Computed values

VNi2Al3(110) surface (P4/mmm, No. 123), film thickness 7.8 Å | r2SCAN | calculated VBM–CBM gap: 0.00 eV
Hf3ZrNb2N6 (P-6m2, No. 187) | PBEsol | DOS near EF (about ±0.4 eV): 0.335 states/eV per atom
RuRh3Co2 (P3m1) | HISS | calculated VBM–CBM gap: 0.00 eV
CrTe2I (C2/m, No. 12), neutral iodine antisite on the tellurium site (I_Te) (next to 1 Cr and 2 Te), simulation box of 24 atoms | rVV10 (remark: doubtful: the moment doesn't fit the electron count, so bands are partly filled on this k-mesh) | total spin moment per cell: 16.04 μB | maximum spin magnetic moment on a single atom: 3.035 μB
Sb2Se3 (P21/c), sheet, 1 layer | rVV10 | electron affinity χ: 3.97 eV; vs measured: Sb2Se3 (Pnma): electron affinity = 4.15 eV
MoSi2-type Cr2Al, gold on the chromium site (Au_Cr), 1/18 substitution | LDA | DOS near EF (about ±0.4 eV): 0.742 states/eV per atom
LaAgCu, (110) film, about 8 Å thick (on the ordered crystal's own axes) | HISS | calculated VBM–CBM gap: 0.00 eV
Pd5Sn(10-10) surface (R32, No. 155), film thickness 4.2 Å | PBEsol | DOS near EF (about ±0.2 eV): 1.284 states/eV per atom
Pd2In(001) surface (Pnma, No. 62), film thickness 16.5 Å | optPBE-vdW | DOS near EF (about ±0.2 eV): 0.393 states/eV per atom
Zr8Sn2C4SbAs (Imm2, No. 44) | vdW-DF2 | calculated VBM–CBM gap: 0.00 eV
La2NiAl4Ge2 (I4/mmm, No. 139) | PET-OMat-S (machine-learned potential) | elastic modulus C44: 43.68 GPa | VRH Poisson's ratio: 0.212 | polycrystalline longitudinal sound velocity: 5.117 km s⁻¹ | polycrystalline shear wave velocity: 3.094 km s⁻¹ | ΘD (elastic): 372.4 K
CuAlTe2 (copper aluminum ditelluride) (I-42d, No. 122), platinum on the copper site (Pt_Cu), 1/8 substitution | HSE06 | calculated width of the largest electronic gap close to EF: 1.588 eV | calculated highest occupied to lowest unoccupied eigenvalue gap: 0.000 eV; vs measured: undoped CuAlTe2 (chalcopyrite, I-42d): band gap = 2.06 eV (300 K)
TiTa2Ge6 (C222), (001) surface, 6.7 Å film | PBEsol | work function φ: 4.37 eV
ZrZnInAl (Pmmm, No. 47), magnesium on the indium site (Mg_In), 1/8 substitution | WC (remark: doubtful: it includes the strain energy of another functional's geometry) | substitution energy E_sub: 0.01 eV
LuVO4 (lutetium orthovanadate) (C2/c, No. 15), ruthenium on the lutetium site (Ru_Lu), 1/4 substitution | PBEsol | substitution energy E_sub: 9.52 eV
Mn2Co3NiAu2N (Fmm2) | LDA (remark: doubtful: it includes the strain energy of another functional's geometry) | mixing enthalpy with respect to I4/mmm Mn2Ni4Au2N and I4/mmm Mn2Co4Au2N: 4.077 meV/atom